Calculated properties

HSE06 predicts that BO$_6$RuSr$_2$ (space group Fm$\bar{3}$m) (remark: not the ground state) has a ΔH$_f$ of -1.74 eV atom⁻¹.